Computed values

Q: What does r2SCAN-D4//ωB97X-D3(BJ) give for non-resonant production of the Ba⁺/Cl⁻ ion pair by electron impact on gaseous BaCl (remark: not checked against measurements)?
A: The thermodynamic threshold energy at 0 K is 6.39 eV.

Q: What does PBE0-D3(BJ)//ωB97X-D3(BJ) give for the gas-phase ion-pair formation e⁻ + HfCp(NH2)2 → HfCp(NH2)⁺ + NH2⁻ + e⁻ (remark: not checked against measurements)?
A: The thermodynamic threshold energy at 0 K is 9.69 eV.

Task: estimate the PBE0-D3(BJ)//ωB97X-D3(BJ) result for the gas-phase ion-pair formation e⁻ + SnMe(NH2)3 → Sn(NH2)3⁺ + CH3⁻ + e⁻ (remark: not checked against measurements; a structure keeps a stray imaginary mode).
Answer: thermodynamic threshold energy at 0 K 9.35 eV

Task: estimate the PBE0-D3(BJ)//ωB97X-D3(BJ) result for the gas-phase dissociative ionization e⁻ + C6H5Br → C6H4Br⁺ (SMILES Brc1[c]cccc1) + H + 2 e⁻ (parent molecule: bromobenzene).
Answer: thermodynamic threshold energy at 0 K 13.29 eV

Task: estimate the PBE0-D3(BJ)//ωB97X-D3(BJ) result for the gas-phase dissociative ionization e⁻ + C2H3F → CH2=CF + H⁺ + 2 e⁻ (parent molecule: fluoroethylene).
Answer: thermodynamic threshold energy at 0 K 18.25 eV

Task: estimate the r2SCAN-D4//ωB97X-D3(BJ) result for non-resonant production of the Ir⁺/S⁻ ion pair by electron impact on gaseous IrS (remark: not checked against measurements; includes a large, rough spin-orbit shift; a ground state's spin is unsure).
Answer: thermodynamic threshold energy at 0 K 11.33 eV

Q: What does r2SCAN-D4//ωB97X-D3(BJ) give for H⁺ fragment ion production via e⁻ + CO(OH)2 → HOCO2 + H⁺ + 2e⁻ in the gas phase (parent molecule: carbonic acid)?
A: The thermodynamic threshold energy at 0 K is 17.88 eV.

Q: What does ωB97M-V//ωB97X-D3(BJ) give for the gas-phase EI fragmentation pathway ZrF3(OH) + e⁻ → [ZrF3]⁺ + OH + 2e⁻ (remark: not checked against measurements)?
A: The thermodynamic threshold energy at 0 K is 13.42 eV.

Task: estimate the B2GP-PLYP-D3(BJ)//ωB97X-D3(BJ) result for the reaction CH3Cl(g) + e⁻ → CH2Cl⁺(g) + H(g) + 2e⁻ (remark: this method's mean absolute error is over its lab check's limit).
Answer: thermodynamic threshold energy at 0 K 12.83 eV

Task: estimate the r2SCAN-D4//ωB97X-D3(BJ) result for the gas-phase reaction of Ge(CF3) with a free electron to produce Ge and the CF3⁻ anion (remark: not checked against measurements; an atom's spin-orbit lowering may be too small).
Answer: thermodynamic threshold energy at 0 K 0.95 eV

Q: What does ωB97M-V//ωB97X-D3(BJ) give for the gas-phase dissociative electron attachment e⁻ + SiF(NMe2) → SiF⁻ + NMe2 (remark: not checked against measurements)?
A: The thermodynamic threshold energy at 0 K is 3.47 eV.

Task: estimate the r2SCAN-D4//ωB97X-D3(BJ) result for dissociative electron attachment to gas-phase S(NH2)2 producing H2NS⁻ and NH2 (remark: not checked against measurements).
Answer: thermodynamic threshold energy at 0 K 1.39 eV

Q: What does ωB97M-V//ωB97X-D3(BJ) give for the gas-phase ion-pair formation e⁻ + Sn(NEtMe) → Sn⁻ + NEtMe⁺ (rearranged) + e⁻ (remark: not checked against measurements)?
A: The thermodynamic threshold energy at 0 K is 6.51 eV.

Task: estimate the PBE0-D3(BJ)//ωB97X-D3(BJ) result for the gas-phase electron-impact dissociative ionization Ca(OH) + e⁻ → Ca⁺ + OH + 2e⁻ (remark: not checked against measurements).
Answer: thermodynamic threshold energy at 0 K 10.10 eV

Q: What does PBE0-D3(BJ)//ωB97X-D3(BJ) give for the gas-phase dissociative ionization e⁻ + YCl2(SH) → YCl2 + SH⁺ + 2 e⁻ (remark: not checked against measurements)?
A: The thermodynamic threshold energy at 0 K is 14.33 eV.

Q: What does r2SCAN-D4//ωB97X-D3(BJ) give for the gas-phase ion-pair formation e⁻ + TaMe → Ta⁺ + CH3⁻ + e⁻ (remark: not checked against measurements; an atom's spin-orbit lowering may be too small)?
A: The thermodynamic threshold energy at 0 K is 9.87 eV.

Q: What does r2SCAN-D4//ωB97X-D3(BJ) give for the gas-phase dissociative ionization e⁻ + IrCp(NH3) → Ir(NH3)⁺ + Cp + 2 e⁻ (remark: not checked against measurements)?
A: The thermodynamic threshold energy at 0 K is 10.55 eV.

Task: estimate the CCSD(T)//ωB97X-D3(BJ) result for the electron-impact fragmentation of MoH(CO) gas into the anion MoH⁻ and the cation CO⁺ (remark: not checked against measurements; a ground state's spin is unsure; spin-contaminated).
Answer: thermodynamic threshold energy at 0 K 14.27 eV

Q: What does PBE0-D3(BJ)//ωB97X-D3(BJ) give for the Au⁺ + H + 2e⁻ channel of gas-phase AuH electron ionization (remark: not checked against measurements)?
A: The thermodynamic threshold energy at 0 K is 12.22 eV.

Task: estimate the PBE0-D3(BJ)//ωB97X-D3(BJ) result for the gas-phase dissociative ionization e⁻ + FeCpCl(CO) → FeCp(CO) + Cl⁺ + 2 e⁻ (remark: not checked against measurements; a ground state's spin is unsure).
Answer: thermodynamic threshold energy at 0 K 16.23 eV

Task: estimate the r2SCAN-D4//ωB97X-D3(BJ) result for O⁺ fragment ion production via e⁻ + SnOCl → SnCl + O⁺ + 2e⁻ in the gas phase (remark: not checked against measurements).
Answer: thermodynamic threshold energy at 0 K 17.26 eV

Task: estimate the ωB97M-V//ωB97X-D3(BJ) result for the gas-phase ion-pair formation e⁻ + MnMe(CO) → MnMe⁻ + CO⁺ + e⁻ (remark: not checked against measurements; a structure keeps a stray imaginary mode).
Answer: thermodynamic threshold energy at 0 K 13.97 eV

Task: estimate the CCSD(T)//ωB97X-D3(BJ) result for the gas-phase dissociative ionization e⁻ + GeH3Me → GeH3 + CH3⁺ + 2 e⁻ (remark: not checked against measurements).
Answer: thermodynamic threshold energy at 0 K 13.13 eV

Task: estimate the PBE0-D3(BJ)//ωB97X-D3(BJ) result for the dipolar dissociation (DD) channel e⁻ + ZrF(OH)3 → [OH]⁻ + [ZrF(OH)2]⁺ + e⁻ (gas phase) (remark: not checked against measurements).
Answer: thermodynamic threshold energy at 0 K 10.51 eV

Task: estimate the ωB97M-V//ωB97X-D3(BJ) result for I⁺ fragment ion production via e⁻ + SiHFBrI → SiHFBr + I⁺ + 2e⁻ in the gas phase (remark: not checked against measurements).
Answer: thermodynamic threshold energy at 0 K 13.51 eV

Task: estimate the B2GP-PLYP-D3(BJ)//ωB97X-D3(BJ) result for the gas-phase dissociative electron attachment e⁻ + TiF2(NMe2)2 → TiF2(NMe2)⁻ + NMe2 (remark: not checked against measurements; a ground state's spin is unsure).
Answer: thermodynamic threshold energy at 0 K 2.90 eV

Q: What does ωB97M-V//ωB97X-D3(BJ) give for dissociative electron capture by ReO2(NH2) in the gas phase giving ReO2 + NH2⁻ (remark: not checked against measurements)?
A: The thermodynamic threshold energy at 0 K is 4.05 eV.

Q: What does B2GP-PLYP-D3(BJ)//ωB97X-D3(BJ) give for the gas-phase dissociative ionization e⁻ + Ti(tBu)Cl3 → Ti(tBu)Cl2 + Cl⁺ + 2 e⁻ (remark: not checked against measurements)?
A: The thermodynamic threshold energy at 0 K is 17.38 eV.

Task: estimate the ωB97M-V//ωB97X-D3(BJ) result for O⁺ fragment ion production via e⁻ + MoOCl2 → MoCl2 + O⁺ + 2e⁻ in the gas phase (remark: not checked against measurements).
Answer: thermodynamic threshold energy at 0 K 20.31 eV

Q: What does ωB97M-V//ωB97X-D3(BJ) give for the gas-phase dissociative ionization e⁻ + AlH2(NHMe) → AlH(NHMe)⁺ + H + 2 e⁻ (remark: not checked against measurements)?
A: The thermodynamic threshold energy at 0 K is 10.33 eV.

Task: estimate the CCSD(T)//ωB97X-D3(BJ) result for the gas-phase dissociative ionization e⁻ + OEt → C2H5 + O⁺ + 2 e⁻ (parent molecule: ethoxyl radical) (remark: not checked against measurements; a structure keeps a stray imaginary mode).
Answer: thermodynamic threshold energy at 0 K 17.38 eV

Q: What does r2SCAN-D4//ωB97X-D3(BJ) give for H⁺ fragment ion production via e⁻ + TaHCl2 → TaCl2 + H⁺ + 2e⁻ in the gas phase (remark: not checked against measurements; a ground state's spin is unsure)?
A: The thermodynamic threshold energy at 0 K is 16.65 eV.